Task: estimate the r2SCAN+rVV10 result for the band of the symmetric C-H stretch of CH3 bonded to Si (3 modes per cell) at the reacting site before the step O-H* + HfCl4 → O-HfCl3* + HCl on α-cristobalite SiO2(101) with OSi(CH3)3 and OH surface densities of 2.4 and 2.4 nm⁻², respectively (1.6 nm² cell) (remark: such values missed their lab check in r2SCAN+rVV10; one of several forms of this termination).
Answer: intensity-weighted centroid of the harmonic frequencies 3018 cm-1, band position with Morse anharmonic correction 2891 cm-1 and harmonic frequency ω of the deuterated analog (D for H) 2169 cm-1